- NiC4N6 (P42/mnm), Ga substituting for Ni, 1 in 4: r²SCAN substitution energy 0.39 eV
- ordered Ga0.625Al0.375As (P-4m2), Bi replacing As (next to 1 Al and 3 Ga), 1-in-32 replacement: PET-OMAD-S (machine-learned potential) substitution energy 1.19 eV
- alpha-rubidium azide (I4/mcm), Cs replacing Rb, 1-in-8 replacement: PBEsol+D3(BJ) (remark: doubtful: it includes the strain energy of another functional's geometry) substitution energy -0.02 eV
- Al8Si (I4/mmm), Tl substituting for Al (next to 10 Al and 2 Si), 1 in 64: PET-OMat-S (machine-learned potential) substitution energy 1.45 eV